First-principles data

Crystal & Symmetry & Case & Theory & Remark & Electron work function [eV] & experiment \\
\hline
trigonal Te(0001) & - & 4.0 Å thick film & r2SCAN+D4 & - & 4.32 & Te (P3121): work function = 4.7 eV (polycrystal, preferred literature value) \\
trigonal TlGaSeTe & P-3m1, #164 & ultrathin sheet, layer count 1 & PBE+D3(BJ) & doubtful & 4.74 & - \\
YInN2 & P4/mmm & (110) surface, 9.6 Å film & PBE & - & 3.69 & - \\
ThSb & Fm-3m & (001) surface, 15.7 Å film & r²SCAN & - & 3.42 & - \\
B20 MnSi(001) & - & 8.9 Å thick film & BLYP & - & 3.72 & - \\
MgZrSb2 & R-3m & (11-20) surface, 8.1 Å film & PBEsol & - & 4.45 & - \\
trigonal VS2 & P-3m1, #164 & ultrathin sheet, layer count 1 & LDA & - & 5.67 & - \\
AlCu & P-6m2 & (11-20) surface, 4.1 Å film & LDA & - & 4.57 & - \\